Computed values

crystal  symmetry  functional  remark  bulk modulus K [GPa]
tetragonal Al$_5$PBi$_2$Sb$_2$  I$\bar{4}$m2  MACE-MPA-0 (machine-learned potential)  -  56
tetragonal gold aluminum telluride (AuAlTe$_2$)  I$\bar{4}$2d  LDA  -  62
NOBr  Pnma  SevenNet-0+D3(BJ) (machine-learned potential)  doubtful: it relaxed to a cell whose proportions differ from the given one's by over 8%  17
cubic intermetallic Cu$_3$Ga  Fm$\bar{3}$m  r2SCAN  -  148